{"compound": "Ni₃Cd₂Sn", "space_group": "P6/mmm, no. 191", "method": "r²SCAN", "V/N [Å³ per atom]": 16.8}